Task: estimate the r2SCAN result for an In atom (neighbours O at 2.09, 2.09, 2.12, 2.17 and 2.18 Å; nearest metal Zn at 3.21 Å) in amorphous 5:1:3 indium-gallium-zinc oxide (quenched sample no. 1, free of defects) (remark: not checked against measurements; a learned potential made the glass).
Answer: In 1s binding energy shift in the initial-state approximation, relative to the In mean in the pristine film 0.10 eV

Task: estimate the r2SCAN result for tetragonal CaRu₂P₂ (I4/mmm) (r2SCAN-relaxed structure).
Answer: resistivity–mean free path product for transport along a, constant-λ approximation 21.6 ×10⁻¹⁶ Ω m², ρ₀λ product along c (constant mean free path approximation) 14.5 ×10⁻¹⁶ Ω m² and resistivity times electron mean free path (same λ for all states, from the directional mean of the conductivity) 18.6 ×10⁻¹⁶ Ω m²

Q: What does r2SCAN+rVV10 give for single Sb atom on freestanding 1T-PtS₂ monolayer with two S vacancies at nearest sites on opposite faces (remark: this method missed its lab check; may not be converged; the empty opening is metastable)?
A: The E_sheet + E_free atom − E_sheet+atom at the most stable site is 3.91 eV, the energy of the transition state for crossing the sheet, with the free atom as zero is -2.17 eV, the energy of the Sb atom at its global minimum site, bulk Sb as reference is -1.12 eV, the energy change on moving one Sb atom from the bulk to the transition state for crossing the sheet is 0.62 eV, the energy change from an adatom on the pristine sheet to the most stable site is -2.98 eV and the energy change from an adatom on the pristine sheet to the transition state for crossing the sheet is -1.23 eV.

Q: What does RPBE//r2SCAN+rVV10 give for the reaction Hhfac → C5HF6O2* + H* (by C-H scission; Hhfac = hexafluoroacetylacetone (enol)) on Ru (0001), bare (surface cell area 1.01 nm²) (remark: r2SCAN+rVV10 missed its lab check on barriers)?
A: The barrier height measured from the adsorbed state is 0.64 eV and the transition-state energy referenced to the reactants at infinite separation is 0.64 eV.